Calculated properties

| formula | space group | system | functional | calculated band gap E_g [eV] |
|---|---|---|---|---|
| Pb2ZrTiO6 | P4/mmm | - | GW (G₀W₀@PBEsol) | 2.72 |
| orthorhombic IrCo4Al7 | Pmmm | +0.5% (001) biaxial strain | DFT (PBE) | 0.00 |
| AuAgSn3 | C2 | - | revPBE | 0.00 |
| BaSr2Ti3O9 | P-3m1 | - | hybrid DFT (HSE06) | 3.32 |